Simulation summary

LaNbSe₅V₂ (P1) by r2SCAN+rVV10 -> magnetic moment 0.0 μ_B/atom
Co₂MnP (Fm-3m) by r2SCAN -> magnetic moment 1.5 μ_B/atom
As₃B₂₄P (R3m) by r2SCAN+rVV10 -> magnetic moment 0.0 μ_B/atom
BiS₄Te (P-1) by r2SCAN -> magnetic moment 0.0 μ_B/atom